According to DFT-HSE06, tetragonal TiVAs(100) [#129] (10.6 Å slab) has a theoretical E$_{gap}$ of 0.00 eV.

At the HSEsol+SOC level, orthorhombic MgCd$_{2}$S$_{3}$ [#36] shows a theoretical E$_{gap}$ of 2.76 eV.

According to DFT-HSE06, monoclinic Ag$_{2}$In$_{3}$ [#12] has a theoretical E$_{gap}$ of 0.00 eV.

At the mBJ level, orthorhombic SrSc$_{2}$S$_{4}$ [#63] shows a theoretical E$_{gap}$ of 1.67 eV.

At the DFT-HSE06 level, the (101) surface of Ba4SnP [P4/mmm] (18.2 Å film) shows a theoretical E$_{gap}$ of 0.00 eV.

At the N12 level, triclinic KGeTe$_{3}$(001) [#2] (19.6 Å slab) shows a theoretical E$_{gap}$ of 0.24 eV.

At the DFT (LDA) level, monoclinic PbSn$_{3}$SeS$_{3}$ [#8] shows a theoretical E$_{gap}$ of 0.36 eV.

According to DFT-PBEsol, tetragonal TaNbMoMn [#99] has a theoretical E$_{gap}$ of 0.00 eV.

At the BLYP level, hexagonal CrIr$_{2}$(10-10) [#189] (6.2 Å slab) shows a theoretical E$_{gap}$ of 0.00 eV.

At the HISS level, monoclinic Sr$_{5}$Si$_{4}$(010) [#12] (9.6 Å slab) shows a theoretical E$_{gap}$ of 0.00 eV.

According to DFT-PBEsol, the (110) surface of La3Cu [P4/mmm] (12.8 Å film) has a theoretical E$_{gap}$ of 0.00 eV.

According to DFT-HSE06, cubic PbTe$_{2}$(001) [#205] (11.4 Å slab) has a theoretical E$_{gap}$ of 0.90 eV.

According to HISS, orthorhombic Ti$_{3}$TaW$_{4}$(100) [#35] (7.9 Å slab) has a theoretical E$_{gap}$ of 0.00 eV.

According to DFT-HSE06, cubic MgZrRhZn(110) [#216] (9.1 Å slab) has a theoretical E$_{gap}$ of 0.00 eV.

At the r²SCAN+D3(BJ) level, the (001) surface of CsTeSe3 [P21/c] (19.6 Å film) shows a theoretical E$_{gap}$ of 0.85 eV.

According to DFT-PBEsol, tetragonal VRu$_{3}$Ge$_{2}$ [#123] has a theoretical E$_{gap}$ of 0.00 eV.

According to DFT-PBEsol, trigonal SrAu$_{2}$AgZn$_{2}$(11-20) [#164] (6.7 Å slab) has a theoretical E$_{gap}$ of 0.00 eV.

At the r²SCAN+SOC level, tetragonal Ta$_{5}$Mo$_{2}$(100) [#139] (4.8 Å slab) shows a theoretical E$_{gap}$ of 0.00 eV.

According to HISS, trigonal UBi$_{2}$O$_{6}$ [#164] has a theoretical E$_{gap}$ of 3.53 eV.

At the PBEsol+DMFT level, monoclinic Co$_{2}$Pt$_{2}$NiAl [#12] shows a theoretical E$_{gap}$ of 0.00 eV.

According to v2-sregTM, the (100) surface of Au3Ag7 [C2/m] (7.9 Å film) has a theoretical E$_{gap}$ of 0.00 eV.

According to r²SCAN+D3(BJ), orthorhombic BaSnS$_{3}$(001) [#62] (21.8 Å slab) has a theoretical E$_{gap}$ of 1.21 eV.

According to GAM, monoclinic Li$_{3}$ScBi$_{2}$ [#12] has a theoretical E$_{gap}$ of 0.00 eV.

According to DFT-r2SCAN, the (100) surface of Ge [P43212] (14.8 Å film, hydrogen-capped) has a theoretical E$_{gap}$ of 1.23 eV.

At the DFT-HSE06 level, monoclinic MoAl$_{2}$Cu$_{3}$ [#5] shows a theoretical E$_{gap}$ of 0.00 eV.

At the DFT-HSE06 level, TaNb4 [I4/m] shows a theoretical E$_{gap}$ of 0.00 eV.

According to vdW-DF3-opt2, cubic H$_{8}$N$_{2}$ClF [#216] has a theoretical E$_{gap}$ of 5.34 eV.

According to DFT-r2SCAN, the (100) surface of Ca3Cu2Al7 [C2/m] (13.5 Å film) has a theoretical E$_{gap}$ of 0.00 eV.

At the r²SCAN+SOC level, trigonal Mg$_{6}$RhAg$_{2}$(0001) [#164] (8.7 Å slab) shows a theoretical E$_{gap}$ of 0.00 eV.

According to HISS, monoclinic TaW$_{2}$S$_{4}$Se$_{2}$ [#8] has a theoretical E$_{gap}$ of 0.00 eV.

At the DFT-PBEsol level, the (100) surface of Ca3Ag2 [P4/mbm] (12.0 Å film) shows a theoretical E$_{gap}$ of 0.00 eV.

At the DFT (LDA) level, tetragonal Ti$_{5}$Ni$_{3}$ [#123] shows a theoretical E$_{gap}$ of 0.00 eV.